DFT results

Formula; Space group; System; Functional; Remark; Result
Fe3CoAl4; P4/mmm; -; TM; -; "near-Fermi-level density of states (DOS, window half-width ≈ 0.4 eV) 0.900 states/eV per atom; spin polarization near the Fermi level -60.60 %; highest spin moment of any atom 0.755 μB"
NbNi2; Fd-3m; -; r²SCAN; -; near-Fermi-level density of states (DOS, window half-width ≈ 0.4 eV) 1.389 states/eV per atom
Fe2CoAl4; I4/mmm; -; r²SCAN; doubtful: the average over energy may be far from the value at the Fermi level itself, and can even change the other way; near-Fermi-level density of states (DOS, window half-width ≈ 0.4 eV) 0.687 states/eV per atom
HfZrTiN; Cm; superlattice, 1/1 stacking; r²SCAN; -; near-Fermi-level density of states (DOS, window half-width ≈ 0.4 eV) 0.660 states/eV per atom
CoNiFeCu; Pmn21; 2 + 2 superlattice; r²SCAN; -; "near-Fermi-level density of states (DOS, window half-width ≈ 0.4 eV) 0.701 states/eV per atom; spin polarization near the Fermi level -58.94 %; highest spin moment of any atom 2.862 μB"
YNiPtB2C; Cmmm; superlattice, 2/2 stacking; HSE; -; near-Fermi-level density of states (DOS, window half-width ≈ 0.4 eV) 0.307 states/eV per atom
MoWBC2; Imm2; superlattice, 3/3 stacking; GGA-PBEsol; -; near-Fermi-level density of states (DOS, window half-width ≈ 0.4 eV) 0.434 states/eV per atom
HfNi4Hg; F-43m; -; r²SCAN; -; near-Fermi-level density of states (DOS, window half-width ≈ 0.4 eV) 0.687 states/eV per atom
CdZn2BiSb; P-3m1; 2 + 2 superlattice; GGA-PBEsol; -; near-Fermi-level density of states (DOS, window half-width ≈ 0.4 eV) 0.328 states/eV per atom
TiVB2; Pmc21; superlattice, 2/2 stacking; TPSS; -; near-Fermi-level density of states (DOS, window half-width ≈ 0.4 eV) 0.428 states/eV per atom
1T-niobium disulphide; -; -; LDA+SOC; -; near-Fermi-level density of states (DOS, window half-width ≈ 0.4 eV) 0.533 states/eV per atom
PbSeS; P4/nbm; 2 + 2 superlattice; rev-vdW-DF2; -; near-Fermi-level density of states (DOS, window half-width ≈ 0.4 eV) 0.075 states/eV per atom
ordered AlSb0.5As0.5; P-3m1; superlattice, 2/2 stacking; DFT-LDA; -; near-Fermi-level density of states (DOS, window half-width ≈ 0.4 eV) 0.349 states/eV per atom
CrMoB; P4/nbm; 2 + 2 superlattice; r²SCAN+rVV10; -; near-Fermi-level density of states (DOS, window half-width ≈ 0.4 eV) 0.705 states/eV per atom
Pd2AgZn; P4/mmm; -; r²SCAN; -; near-Fermi-level density of states (DOS, window half-width ≈ 0.4 eV) 0.232 states/eV per atom
MnNbCo4; Pmma; 2 + 2 superlattice; OFR2; -; "near-Fermi-level density of states (DOS, window half-width ≈ 0.4 eV) 1.135 states/eV per atom; spin polarization near the Fermi level -32.54 %; highest spin moment of any atom 3.605 μB"
HfTiI5Br; Amm2; superlattice, 2/2 stacking; DFT-LDA; -; near-Fermi-level density of states (DOS, window half-width ≈ 0.4 eV) 0.559 states/eV per atom
LaAgIn3; I4mm; -; DFT-LDA; -; near-Fermi-level density of states (DOS, window half-width ≈ 0.4 eV) 0.356 states/eV per atom
MoCoRhAl3; P4/mmm; superlattice, 1/1 stacking; MGGAC; -; near-Fermi-level density of states (DOS, window half-width ≈ 0.4 eV) 0.595 states/eV per atom
YCu2Ni2In; Imm2; superlattice, 1/1 stacking; vdW-DF-cx; -; near-Fermi-level density of states (DOS, window half-width ≈ 0.4 eV) 0.629 states/eV per atom
Nb2V2Pt; P2/c; 2 + 2 superlattice; GGA-PBEsol; -; near-Fermi-level density of states (DOS, window half-width ≈ 0.4 eV) 1.105 states/eV per atom
HfZr2Pt3; Immm; -; GGA-PBEsol; -; near-Fermi-level density of states (DOS, window half-width ≈ 0.4 eV) 0.657 states/eV per atom
Sr3Pb3N2Bi2; P-6m2; superlattice, 1/1 stacking; GGA-PBEsol; -; near-Fermi-level density of states (DOS, window half-width ≈ 0.4 eV) 0.178 states/eV per atom
V4AlInC2; P-3m1; superlattice, 2/2 stacking; GGA-PBEsol; -; near-Fermi-level density of states (DOS, window half-width ≈ 0.4 eV) 0.600 states/eV per atom